{"formula": "gas-phase formation of RhF5I and AlFI2 from RhF6 and AlI3 via ligand exchange", "xc": "ωB97X-D3(BJ)", "remark": "spin-contaminated; a ground state's spin is unsure", "Rh–I internuclear separation for the new bond in the first-listed product [Å]": 2.68, "Mayer's bond order for the new rhodium-iodine bond in the first-listed product": 0.68, "Hirshfeld atomic charge of rhodium in product 1 [e]": 0.81}
{"formula": "diamond cubic Si", "sg": "Fd-3m", "case": "Se on Si's site next to interstitial O, charge +1, spin 1/2, about Cs symmetry, nucleus: Se with 4 Si at 2.43 to 2.59 Å, part of the defect, 2.59 Å from the atom with the most spin", "xc": "PBEsol on HSE06 geometries", "remark": "probably depends on the cell's size", "N↑ − N↓ in the atom's Voronoi cell [electrons]": 0.036}
{"formula": "gallium zinc oxide (amorphous, 1 Ga per 2 Zn)", "case": "O atom (bonded to 2 Ga and 2 Zn; 3.61 Å from the defect) at an O vacancy holding two H (charge +2; as one H on metal and a hydroxyl; the missing O was bonded to 1 Ga and 3 Zn; nearest metals Ga at 1.7 Å, Zn at 2.3 Å, Zn at 2.8 Å, Zn at 3.0 Å and Zn at 3.4 Å)", "xc": "r²SCAN", "remark": "not checked against measurements; a learned potential made the glass; without the cell's charged background, about 0.2 eV higher per unit of positive charge; with the core hole its sign may differ", "O 1s BE shift (initial state only) vs. mean O BE of the defect-free film [eV]": 0.59, "ΔE_B(O 1s, initial state) with respect to the same site in the defect-free cell [eV]": 0.04}
{"formula": "indium gallium oxide (amorphous, 1 In per 5 Ga)", "case": "O atom (bonded to 3 Ga; 2.61 Å from the defect) at interstitial H (charge -1; as H on metal; nearest metals Ga at 1.5 Å, Ga at 2.7 Å, Ga at 2.8 Å, Ga at 2.9 Å and Ga at 3.1 Å)", "xc": "r²SCAN", "remark": "such values missed their lab check; a learned potential made the glass; usually not the lowest form at this charge", "oxygen-17 quadrupolar coupling C_Q [MHz]": 5.99, "EFG asymmetry parameter η": 0.18}
{"formula": "extra O atom at an interstitial site near the amorphous Al2O3/amorphous InGaZnO4 interface", "case": "1.5 Å into the amorphous InGaZnO4 from interface 2, bonded to 1 In + 2 O at charge +2, bonded to 1 Al + 1 Ga + 1 In + 1 Zn at charge -2", "xc": "HSE", "remark": "one site in one model; a metastable level; includes a wider rearrangement of the stack; not converged with the cell's size; its depth differs with its charge; this method missed its lab check", "defect level (-1/-2) above E_V of a-InGaZnO4 [eV]": 1.10, "conduction band minimum of amorphous InGaZnO4 minus the (-1/-2) charge transition level [eV]": 1.52, "defect level (-1/-2) above E_V of a-Al2O3 [eV]": 0.98, "conduction band minimum of amorphous Al2O3 minus the (-1/-2) charge transition level [eV]": 4.46}
{"formula": "O interstitial at the a-SiO2/a-InGaZnO4 interface, structural model 2", "case": "5.2 Å from interface 2 in a-InGaZnO4, bonded to 1 O for q = +2 and to 1 Si + 2 Zn for q = -2", "xc": "HSE", "remark": "one site in one model; its depth differs with its charge", "net magnetic moment (spin only) in charge state -2 [Bohr magnetons]": 0.00, "nearest-neighbour distance of the O atom (O–Si), q = -2 [Å]": 1.613, "IAO-based partial atomic charge on O at total charge -2 [e]": -1.14}
{"formula": "H-saturated Ge(100)-2×1 (two H per dimer, one on each Ge)", "case": "band of the N-C stretch of CH3 bonded to N (mixed with the C-C stretch of CH3 bonded to C; the lower in wavenumber of 2 such; 3 modes per cell) at the reacting site after the step Ge-H* + Hf(NEtMe)4 → Ge-Hf(NEtMe)3* + HNEtMe, lateral cell size 1.3 nm²", "xc": "GGA-PBEsol", "remark": "not checked against measurements; the product may have lower forms; rough, from few k-points", "absolute IR intensity A per cell (E ∥ surface, both directions summed) [km/mol]": 130}
{"formula": "RuH2(PF3)3···NH3 precursor complex on the gas-phase oxidative-addition pathway to RuH3(NH2)(PF3)3", "case": "multiplicity: singlet", "xc": "PBE0-D3(BJ)//ωB97X-D3(BJ)", "remark": "not checked against measurements", "H − H(separated reactants) at 298 K [kJ mol⁻¹]": -132.2}
{"formula": "pristine Au(111)", "case": "ordered monolayer of the sulfonic acid C10H5F17O3S (R-SO3H → RSO3* + ½ H2, R = 1H,1H,2H,2H-perfluorodecyl), grafting density 3.43 molecules/nm², 1 per simulation cell", "xc": "rev-vdW-DF2", "remark": "this kind of calculation missed its lab check; such tilts were far too large; without the herringbone reconstruction", "tail-group tilt (from surface normal) [deg]": 35}
{"formula": "(0001)-oriented β-Si3N4 with surface concentrations of 6.0 × 10¹⁴ NH2/cm² and 6.0 × 10¹⁴ NH/cm²", "case": "C atom (in a molecule with no bond to the surface; bonded to 2 C and 2 Co) of intact adsorbed dicobalt hexacarbonyl tert-butylacetylene, adsorption density 0.67 nm⁻²", "xc": "r2SCAN on r2SCAN+rVV10 geometries", "remark": "less sure, as electrons probably drifted into a level that the hole pulls down", "Q_Bader of C (final state, incl. core-hole charge) [e]": -1.20, "change in adsorbate Bader electron population from the ground state to the core-hole state (overestimates electron transfer)": 0.06}
{"formula": "added argon atom in amorphous TiSi", "case": "averaged over the simulated samples", "xc": "r2SCAN on a learned potential's geometries", "remark": "the chain of hops may not join up in DFT; a learned potential made the glass", "mean jump length along the easiest percolating path [Å]": 1.1}
{"formula": "boron nitride", "case": "recoil event initiated on the nitrogen sublattice, h-BN structure, bonded to 3 B, 192-atom cell, 0 K, r2SCAN+rVV10 lattice parameters, PKA direction [0.76 -1 0.24 -0.22] in four-index notation, 24° off-bond, 0.6 Å impact parameter on the B atom 1.3 Å ahead", "xc": "r2SCAN molecular dynamics", "maximum excursion d_max of the primary knock-on atom (PKA) following a recoil of 11.9 eV [Å]": 0.93, "maximum excursion d_max of the primary knock-on atom (PKA) following a recoil of 17.2 eV [Å]": 1.45, "maximum excursion d_max of the primary knock-on atom (PKA) following a recoil of 20.6 eV [Å]": 1.62, "maximum excursion d_max of the primary knock-on atom (PKA) following a recoil of 24.8 eV [Å]": 1.79, "maximum excursion d_max of the primary knock-on atom (PKA) following a recoil of 29.7 eV [Å]": 2.30, "maximum excursion d_max of the primary knock-on atom (PKA) following a recoil of 32.6 eV [Å]": 3.33}
{"formula": "gallium zinc oxide (amorphous, 1 Ga per 1 Zn)", "case": "O atom (bonded to 2 Ga and 1 Zn; 3.48 Å from the defect) at interstitial H (charge -1; as a hydroxyl; nearest metals Ga at 2.3 Å, Zn at 2.4 Å, Zn at 2.6 Å, Zn at 2.7 Å and Zn at 2.9 Å)", "xc": "LAK on r2SCAN geometries", "remark": "such values missed their lab check; a learned potential made the glass; metals trap two of the electrons", "oxygen-17 quadrupolar coupling C_Q [MHz]": 4.76}
{"formula": "clean (110) face of InSb", "case": "reaction Si2H6(g) → SiH3* + SiH3* (dissociative adsorption; SiH3 goes to the In atom and SiH3 to the Sb atom) at two bonded surface atoms (bare In and bare Sb), 1.80 nm² slab cell", "xc": "RPBE//r2SCAN+rVV10", "remark": "not checked against measurements", "pre-reaction adsorption energy, negative when bound [eV]": 0.21, "reaction energy ΔE, separated reactants → product [eV]": 0.08}
{"formula": "α-cristobalite SiO2(101) with 4.9 single silanols per nm²", "case": "band of the O-H stretch of weakly hydrogen-bonded OH bonded to Si (the lower in wavenumber of 2 such; one mode per cell) at the reacting site before the step O-H* + Ru(EtCp)(dmpd) → O-Ru(EtCp)* + Hdmpd (dmpd = 2,4-dimethylpentadienyl), 1.6 nm² cell", "xc": "rev-vdW-DF2", "mean internuclear distance r of the bonds taking part in the stretch [Å]": 0.981}
{"formula": "gas-phase formation of MoH(O)2F and SiF(CH3)3 from MoO2F2 and SiH(CH3)3 via ligand exchange", "xc": "transition-state theory with Eckart tunneling on PBE0-D3(BJ)//ωB97X-D3(BJ)", "remark": "not checked against measurements", "log₁₀[k_∞(100 °C)/(cm³ molec⁻¹ s⁻¹)]": -20.8, "log₁₀[k_∞(200 °C)/(cm³ molec⁻¹ s⁻¹)]": -19.6, "log₁₀[k_∞(300 °C)/(cm³ molec⁻¹ s⁻¹)]": -18.7, "log₁₀[k_∞(400 °C)/(cm³ molec⁻¹ s⁻¹)]": -18.1}